Simulation summary

We ran rVV10 on ScPt9Sn2 (P4/mmm) and found that its density of states within about 0.4 eV of the Fermi energy is 0.478 states/eV per atom.
When BaAuGa₂ (112̄0) (#166) (6.6 Å film) is calculated with GGA-PBEsol, the γ_surf is 0.72 J/m^2.
When neutral Vac_Ti in TiVN (#156) (27-atom cell) is calculated with r²SCAN, the density of states within about 0.4 eV of the Fermi energy is 0.557 states/eV per atom.
We ran HSE on RaN₂ (010) (#15) (4.5 Å film) and found that its electron work function is 1.35 eV.
We ran LDA on O substituting for N (next to 4 Ti and 2 Zr) in ZrTi3N4 (I4/mmm) (1 in 16) and found that its density of states within about 0.4 eV of the Fermi energy is 0.442 states/eV per atom.
We ran MACE-MPA-0 (machine-learned potential) on V₃Mo₄ (#139) and found that its volume is 14.7 Å^3/atom.
When Ba_K (8-fold site) in K₃NbO₈ (#121) (1 in 12) is calculated with PET-OMat-S (machine-learned potential), the substitution energy E_sub is -2.14 eV.
When V substituting for Ti in CsNaTiO3 (Cmcm) (1 in 8) is calculated with HSE, the unit-cell edge length a is 6.007 Å, the unit-cell parameter b is 11.37 Å, the length of lattice vector c is 5.597 Å, the ⟨d⟩ from the doped site to its 5 NNs is 1.897 Å and the relative change in mean atomic volume is -0.130 %.
When barium nitride hydride (112̄0) (#164) (9.6 Å film) is calculated with LDA, the electron affinity is 1.35 eV.
We ran HSE06+D3 on a sheet of Y2GeCl2 (P-3m1) (2 layers) and found that its calculated electronic band gap is 0.53 eV.
We ran GGA-PBEsol on Ta₃Nb₄Mn (110) (#123) (6.8 Å film) and found that its electron work function is 4.66 eV.
We ran GGA-PBEsol on Cs₂AgF₄ (100) (#139) (11.1 Å film) and found that its electron work function is 4.90 eV.
When TiCrMnAl (110) (#216) (4.2 Å film) is calculated with r²SCAN (remark: doubtful), the magnetization M is 1.35 μ_B/atom.
When InAl₂C (#12) is calculated with r²SCAN, the Debye temperature ΘD from the average sound velocity is 464.3 K.
When CrAg₃S₄ (#42) is calculated with r²SCAN, the density of states within about 0.4 eV of the Fermi energy is 0.397 states/eV per atom, the spin polarization around the Fermi energy is 61.62 % and the largest local spin magnetic moment μ_spin is 1.590 μ_B.
We ran MS1 on TiNiAl₂ (110) (#123) (10.0 Å film) and found that its density of states within about 0.2 eV of the Fermi energy is 0.723 states/eV per atom.
We ran TM on Co₂₅Pb₂ (#166) (far pair) and found that its density of states within about 0.4 eV of the Fermi energy is 1.072 states/eV per atom, its spin polarization around the Fermi energy is -69.70 % and its largest local spin magnetic moment μ_spin is 1.761 μ_B.
When RuIr₄ (110) (#87) (8.5 Å film) is calculated with SCAN+rVV10, the electron work function is 5.26 eV.
When neutral Fe_S in RbFeS₂O₈ (#147) (36-atom cell) is calculated with LDA+U (remark: not the ground state), the calculated largest gap near EF is 1.176 eV and the calculated energy gap between occupied and unoccupied states is 1.176 eV.
We ran GGA-PBEsol on Hf substituting for Ti in MgTiCu4 (F-43m) (1 in 4) and found that its substitution energy E_sub is -0.49 eV.
When Nb₄Ru₅Ir (100) (#2) (8.9 Å film) is calculated with r²SCAN-L, the electron work function is 4.14 eV.
When Sc₄Ag₂ZnGa (112̄0) (#166) (11.8 Å film) is calculated with HSE, the electron work function is 3.83 eV.
We ran SevenNet-l3i5 (machine-learned potential) on LaRhPF (P4/nmm) (remark: without LO-TO splitting) and found that its ω_max(Γ) is 292 cm⁻¹.
When Co₂Pt₂Ni₇ (110) (#12) (9.7 Å film) is calculated with r²SCAN, the γ_surf is 2.50 J/m^2.
When Mn3Ru2CoAs3 (Amm2) is calculated with r²SCAN, the volume is 14.2 Å^3/atom.
We ran HSE06+D3(BJ) on a two-dimensional crystal of Ta₃TeI₇ (#186) (2 layers) and found that its calculated minimum direct band gap is 0.652 eV.
We ran BEEF-vdW on Zn_Cu in Cu₂FeGeSe₄ (#42) (1 in 8) and found that its density of states within about 0.4 eV of the Fermi energy is 0.355 states/eV per atom, its total spin moment per cell is 0.000 μ_B and its largest local spin magnetic moment μ_spin is 2.978 μ_B.
We ran HSEsol on BaNi₂Ga₂ (100) (#139) (4.2 Å film) (remark: doubtful) and found that its density of states within about 0.2 eV of the Fermi energy is 0.568 states/eV per atom.
When Pt₆Cu₅As (001) (#71) (11.8 Å film) is calculated with GGA-PBEsol, the density of states within about 0.2 eV of the Fermi energy is 0.527 states/eV per atom.
When the (100) surface of MgNi2P2 (I4/mmm) (11.5 Å film) is calculated with GGA-PBEsol, the γ_surf is 1.23 J/m^2.
When Pt₂CuAl (#123) is calculated with optB88-vdW, the density of states within about 0.4 eV of the Fermi energy is 0.215 states/eV per atom.
When WTiMo₂Se₇S (#1) (close pair) is calculated with rVV10, the density of states within about 0.4 eV of the Fermi energy is 0.408 states/eV per atom and the pair interaction energy (negative = attractive) is 0.031 eV.